{"compound": "NbSe2ICl", "space_group": "P-1, #2", "system": "neutral selenium vacancy (V_Se) (site 2 of 2), 30-atom host supercell", "method": "r2SCAN+D3(BJ)", "max. displacement of host atoms [Å]": 0.981}
{"compound": "Ca4GeTe5", "space_group": "I4", "method": "r2SCAN", "hole eff. mass (directional harmonic avg.) [m₀]": 0.728, "median optical transition energy [eV]": 4.165}
{"compound": "Zn3Ni2Rh", "space_group": "P4/mmm, #123", "system": "(101) face, 8.3 Å thin film", "method": "r2SCAN", "density of states N(E) averaged over approximately E_F ± 0.2 eV [states/eV per atom]": 0.516}
{"compound": "VMo3S6Se2", "space_group": "P-6m2, #187", "system": "chlorine at the sulfur position (Cl_S) (site 2 of 3), 1 in every 18 substituted", "method": "rVV10", "remark": "doubtful", "DOS spin polarization near E_F [%]": -14.50, "total magnetization of the cell [Bohr magnetons]": 2.263}